First-principles data

Within PBEsol on HSE06 geometries, Mg_Ga–Mn_Ga in GaN (gallium mononitride) (charge +1, spin 1, about Cs symmetry, nucleus: N with 1 Mn at 1.76 Å, 2 Ga at 2.02 Å and 1 Mg at 2.14 Å, 1.76 Å from the atom with the most spin) (remark: the sign means little, as η is near 1) is found to have a quadrupole coupling eQVzz/h of ¹⁴N of 0.93 MHz. an additional adsorbed H atom on IrSi(011) (setting b < a < c) with Si termination and a precoverage of 12.7 H per nm² (1.57 nm² surface supercell) was studied in rev-vdW-DF2, where its shortest bond from adsorbate H to surface Ir equals 1.60 Å.